Computed values

Ba2H3I in P-3m1 by r2SCAN => cell volume per atom 24 A^3/atom
KAgTe in P4/nmm by r2SCAN => optical permittivity ε_opt 5.97